formula & space group & system & theory & remark & result \\
\hline
Fe$_3$B$_2$ & P4/mbm & (1 0 1) surface plane, 3.8 Å thick film & hybrid DFT (HSE06) & - & DOS within ~0.2 eV of E$_F$ 0.218 states/eV per atom; spin polarization near E$_F$ 9.85 %; highest spin moment of any atom 2.930 μB \\
Ag2Al2SSe3 & C2 & - & DFT (LDA) & - & formation enthalpy -0.6 eV per atom \\
NiCo$_3$La$_2$Si$_4$ & P$\bar{4}$m2 & neutral Ni antisite on the Co site (site 1 of 3), 30-atom cell, chemical potentials of the pure elements & r2SCAN+rVV10 & doubtful: it includes the strain energy of another functional's geometry & energy of formation -0.4 eV \\
Al$_2$Pt$_3$La & Cmcm & (1 1 0) surface plane, 19.0 Å thick film & DFT (r2SCAN) & - & E$_{vac}$ − E$_F$ 3.7 eV \\
Al$_9$Co$_2$Sr & P6/mmm & Pt replacing Co, 1 of 4 replaced & hybrid DFT (HSE06) & - & DOS within ~0.4 eV of E$_F$ 0.144 states/eV per atom \\
Al$_2$MgB$_6$ & - & (10$\bar{1}$0) thin film, film thickness ca. 14 Å, Miller–Bravais indices {11-20} in the hexagonal parent, Sn substitution at the outermost Al positions & DFT (LDA) & doubtful & E$_{vac}$ − E$_F$ 4.1 eV \\
Al$_2$GaIn$_3$N$_6$ & R3 & neutral Al antisite on the In site, supercell of 24 atoms & HISS & - & calculated largest energy gap near the Fermi level 2.824 eV; calculated electronic gap between occupied and empty levels 2.824 eV \\
Bi3S4 & R-3m & sheet, 2 layers & HSEsol & - & DOS within ~0.2 eV of E$_F$ 0.283 states/eV per atom \\